Simulation summary

When the gas-phase dissociative ionization e⁻ + TaF4(SMe) → TaF3(SMe)⁺ + F + 2 e⁻ is calculated with r2SCAN-D4//ωB97X-D3(BJ) (remark: not checked against measurements), the thermodynamic threshold energy at 0 K is 12.91 eV.